DFT results

compound & space group & system & functional & remark & result \\
\hline
diffusion of the interstitial C in bulk C54 TiSi2 & - & - & RPBE+D4 & the same calculation in r2SCAN missed its lab check & migration energy barrier 1.00 eV \\
diffusion of the Cu vacancy along the coincidence interface of Al-terminated θ-CuAl2(001) with Ti(0001) & - & matched at 3:15 surface cells, rotated by 15°, Ti strained by 0.1% and -3.6% & PBEsol & the same calculation in r2SCAN missed its lab check; an idealized interface; metastable, as the host can rebuild around the defect; not relaxed in its magnetic state; the interface was relaxed in a higher electronic state & migration barrier along [010] 1.58 eV; migration barrier along [-100] 1.58 eV; lowest-direction migration energy relative to bulk 0.80 eV; migration barrier in the easiest direction minus the bulk's, plus the segregation energy 0.61 eV \\
ZrN & Fm-3m & diffusion of interstitial antimony & PBEsol on r2SCAN geometries & not checked against measurements & migration barrier in all three dimensions 2.94 eV; transition-state solution energy of Sb, highest saddle, vs. elemental bulk Sb 15.18 eV; ΔE (true interstitial − most stable form, on a host atom's site) 2.82 eV; direct interstitial hopping barrier (no intermediate substitutional configuration) 0.20 eV \\
diffusion of the pair of substitutional Ta and a vacancy on Al sites along the Σ5 (310)[001] symmetric tilt grain boundary in CsCl-type IrAl & - & - & PBEsol & not checked against measurements & migration barrier along [001] 3.01 eV; migration barrier along [1-30] 5.35 eV; lowest-direction migration energy relative to bulk -1.20 eV; migration barrier in the easiest direction minus the bulk's, plus the segregation energy -2.42 eV \\
NbSi2 & P6222 & Pt migration by the vacancy mechanism, on Nb's site, paired with a vacancy of Nb & r2SCAN & not checked against measurements; an upper bound; activation energies built on it missed their lab check & migration energy along [001] 4.92 eV; upper bound on the barrier to 3D long-range migration, Em 5.17 eV; peak energy of the highest impurity–vacancy exchange step, measured from the most strongly bound impurity–vacancy pair 3.72 eV \\
TaN & P-62m & aluminum diffusion via vacancies, on Ta's site, paired with a vacancy of Ta & optB86b-vdW on r2SCAN geometries & not checked against measurements; activation energies built on it missed their lab check & activation energy for migration within the (001) plane 3.65 eV; upper bound on the barrier to 3D long-range migration, Em 4.64 eV; peak energy of the highest impurity–vacancy exchange step, measured from the most strongly bound impurity–vacancy pair 0.50 eV \\
TaB2 & P6/mmm & rhenium diffusion via vacancies, on Ta's site, paired with a vacancy of Ta & RPBE on r2SCAN geometries & not checked against measurements; activation energies built on it missed their lab check & activation energy for migration within the (001) plane 4.73 eV; upper bound on the barrier to 3D long-range migration, Em 7.24 eV; peak energy of the highest impurity–vacancy exchange step, measured from the most strongly bound impurity–vacancy pair 3.78 eV \\
Al3Nb & I4/mmm & ruthenium diffusion via vacancies, starting from Ru on Al's site and a vacancy of Al, whose lowest pair has Ru moved to Nb's site & RPBE on r2SCAN geometries & not checked against measurements; a lower resting form in this method isn't counted; activation energies built on it missed their lab check & activation energy for migration within the (001) plane 0.97 eV; upper bound on the barrier to 3D long-range migration, Em 1.47 eV; peak energy of the highest impurity–vacancy exchange step, measured from the most strongly bound impurity–vacancy pair 0.97 eV \\